{"compound": "gaseous Cr(C2Me2)(CO)4⁻", "system": "doublet, anion of: (2-butyne)tetracarbonylchromium", "method": "ωB97X-D3(BJ)", "shortest Cr-C distance (center to ligand) [Å]": 1.857, "longest Cr-C distance (center to ligand) [Å]": 2.024, "smallest C-Cr-C angle [degrees]": 85, "largest C-Cr-C angle [degrees]": 157, "smallest C-Cr-C2Me2 angle [degrees]": 101, "largest C-Cr-C2Me2 angle [degrees]": 118}